MgFeBi$_2$O$_6$ [R3, No. 146], Sb-for-Bi substitution ($\mathrm{Sb_{Bi}}$) (site 2 of 2), site fraction 1/8 by r2SCAN meta-GGA => cell parameter a 5.521 Å, unit cell dimension c 13.92 Å, average nearest-neighbor distance at the 6-coordinate dopant site 2.037 Å, relative change in volume per atom 0.134 %